{"formula": "Sc₃Zr₂Sb₃", "sg": "P6₃/mcm, hexagonal", "xc": "r2SCAN meta-GGA", "absorption cross section per unit volume of a small sphere in water from 400 to 700 nm [μm²/μm³]": 16, "absorption cross section per unit volume of a small sphere in water from 700 to 1350 nm [μm²/μm³]": 7.4}
{"formula": "Ca₅Ag₄Ga", "sg": "P4/mmm, tetragonal", "xc": "r2SCAN meta-GGA", "volume [Å³ per atom]": 24.9}